{"formula": "a free-standing (001) film of 6 cation layers cut from antipolar orthorhombic (Pbca) ZrO2", "case": "indexed on a 10.1 × 5.3 × 5.1 Å cell, bare, doped with 1 Ti for Zr per 53 Å² cell, dopants in the outermost cation layer", "xc": "r²SCAN+rVV10", "remark": "this method missed its lab check", "segregation energy from the film's middle (negative if favorable) [eV per Ti]": -0.908}